Calculated properties

SnICl(101) slab (Pnma, no. 62) | r²SCAN+rVV10 | semilocal ionisation potential IP = E_vac − EV: 6.11 eV | χ (semilocal DFT): 3.49 eV
AlV(P2O7)2(-111) slab (P-1, no. 2) | r²SCAN+rVV10 (remark: about 0.3 eV less on a face of like energy) | semilocal ionisation potential IP = E_vac − EV: 10.13 eV | χ (semilocal DFT): 8.68 eV
Ag2MgNb2O4F6(100) slab (P21/c, no. 14) | r²SCAN+rVV10 | semilocal ionisation potential IP = E_vac − EV: 8.24 eV | χ (semilocal DFT): 5.94 eV
TlAg3F6(101) slab (P21/c, no. 14) | r²SCAN+rVV10 | semilocal ionisation potential IP = E_vac − EV: 6.59 eV | χ (semilocal DFT): 6.17 eV
Sr2AlO3Cl(001) slab (P4/nmm, no. 129) | r²SCAN+rVV10 | semilocal ionisation potential IP = E_vac − EV: 6.13 eV | χ (semilocal DFT): 1.89 eV
RbClO4(11-20) slab (P-3m1, no. 164), atoms: as cut | r²SCAN+rVV10 | semilocal ionisation potential IP = E_vac − EV: 7.74 eV | χ (semilocal DFT): 1.26 eV
Bi2Zn13SnO8F24(801) slab (P2/m, no. 10) | r²SCAN+rVV10 | semilocal ionisation potential IP = E_vac − EV: 8.12 eV | χ (semilocal DFT): 7.94 eV
HgZn3O4(10-2) slab (C2, no. 5) | r²SCAN+rVV10 | semilocal ionisation potential IP = E_vac − EV: 6.15 eV | χ (semilocal DFT): 5.12 eV
PbCd7Cl12F6(0001) slab (P312, no. 149) | r²SCAN+rVV10 | semilocal ionisation potential IP = E_vac − EV: 8.35 eV | χ (semilocal DFT): 6.06 eV
Cs3K(TeO3)2(01-11) slab (P321, no. 150), against: Si | r²SCAN+rVV10 (remark: about 0.6 eV more on a face of like energy) | semilocal ionisation potential IP = E_vac − EV: 4.36 eV | χ (semilocal DFT): 0.53 eV
NiV2O6(001) slab (C2/m, no. 12) | r²SCAN+rVV10 | semilocal ionisation potential IP = E_vac − EV: 6.78 eV | χ (semilocal DFT): 4.86 eV
Cd3(SH)S2Cl (C2/c), (001) surface | DFT (r2SCAN) (remark: about 1.0 eV less on a face of like energy) | semilocal ionisation potential IP = E_vac − EV: 7.33 eV | χ (semilocal DFT): 5.15 eV
BaTeSe2(100) slab (P-421m, no. 113) | r²SCAN+rVV10 (remark: about 1.3 eV less on a face of like energy) | semilocal ionisation potential IP = E_vac − EV: 5.66 eV | χ (semilocal DFT): 4.32 eV
LiNbO3-type MgGeO3(11-20) slab, against: InP | DFT (r2SCAN) | semilocal ionisation potential IP = E_vac − EV: 8.19 eV | χ (semilocal DFT): 4.65 eV
ReSbSiO8 (C2221), (010) surface | r²SCAN+rVV10 | semilocal ionisation potential IP = E_vac − EV: 8.33 eV | χ (semilocal DFT): 5.40 eV
Ca2SnO4(111) slab (Pbam, no. 55) | DFT (r2SCAN) | semilocal ionisation potential IP = E_vac − EV: 5.54 eV | χ (semilocal DFT): 2.02 eV
CsRbSi2(100) slab (C2/c, no. 15) | r²SCAN+rVV10 | semilocal ionisation potential IP = E_vac − EV: 2.24 eV | χ (semilocal DFT): 0.65 eV
SrCuF4 (Pnma), (001) surface | r²SCAN+rVV10 | semilocal ionisation potential IP = E_vac − EV: 6.17 eV | χ (semilocal DFT): 4.99 eV
GaAlS3(0001) slab (P-3m1, no. 164) | r²SCAN+rVV10 (remark: about 2.1 eV less on a face of like energy) | semilocal ionisation potential IP = E_vac − EV: 7.61 eV | χ (semilocal DFT): 5.43 eV
La2O2(CN2) (Cmce, no. 64), (311) surface plane | DFT (r2SCAN) | semilocal ionisation potential IP = E_vac − EV: 5.10 eV | χ (semilocal DFT): 1.15 eV
Rb4NaCuO3(100) slab (Immm, no. 71) | r²SCAN+rVV10 (remark: the crystal distorts in a learned potential) | semilocal ionisation potential IP = E_vac − EV: 1.12 eV | χ (semilocal DFT): -0.13 eV
NaAlTeS(001) slab (C2/c, no. 15), against: water | r²SCAN+rVV10 | semilocal ionisation potential IP = E_vac − EV: 5.58 eV | χ (semilocal DFT): 3.02 eV
NdTbGaAlO6(100) slab (P21, no. 4), against: GaN | DFT (r2SCAN) (remark: a learned potential puts a cut that couldn't be used 0.15 J/m² lower; 4f levels left out) | semilocal ionisation potential IP = E_vac − EV: 6.56 eV | χ (semilocal DFT): 0.73 eV
NiNbF8 (P-1), (001) surface | r²SCAN+rVV10 | semilocal ionisation potential IP = E_vac − EV: 8.92 eV | χ (semilocal DFT): 8.12 eV
AlTi4Ge2AsO16(001) slab (Pmma, no. 51) | DFT (r2SCAN) | semilocal ionisation potential IP = E_vac − EV: 7.92 eV | χ (semilocal DFT): 6.27 eV
Cs2LiGaAs2(010) slab (Ibam, no. 72) | r²SCAN+rVV10 | semilocal ionisation potential IP = E_vac − EV: 1.46 eV | χ (semilocal DFT): 0.13 eV
Fe2TiSi (Fm-3m), (110) surface | r²SCAN+rVV10 | semilocal ionisation potential IP = E_vac − EV: 4.53 eV | χ (semilocal DFT): 3.73 eV
AlPS4(100) slab (P21/c, no. 14) | r²SCAN+rVV10 | semilocal ionisation potential IP = E_vac − EV: 6.49 eV | χ (semilocal DFT): 3.62 eV
Y2Sc2C3(100) slab (I213, no. 199), atoms: as cut | r²SCAN+rVV10 | semilocal ionisation potential IP = E_vac − EV: 3.75 eV | χ (semilocal DFT): 2.95 eV
In2N2HCl(0001) slab (P-3m1, no. 164) | r²SCAN+rVV10 | semilocal ionisation potential IP = E_vac − EV: 7.26 eV | χ (semilocal DFT): 6.42 eV
Lu2AgO3(OH) (P21/m, no. 11), (001) surface plane, against: InP | DFT (r2SCAN) | semilocal ionisation potential IP = E_vac − EV: 5.14 eV | χ (semilocal DFT): 2.03 eV
Ba2Sr2O(O2)3(010) slab (Pmma, no. 51) | r²SCAN+rVV10 (remark: from the mean of two faces 1.0 eV apart; about 0.8 eV more on a face of like energy; a learned potential puts a cut that couldn't be used 0.12 J/m² lower; the crystal distorts in a learned potential) | semilocal ionisation potential IP = E_vac − EV: 3.60 eV | χ (semilocal DFT): 0.16 eV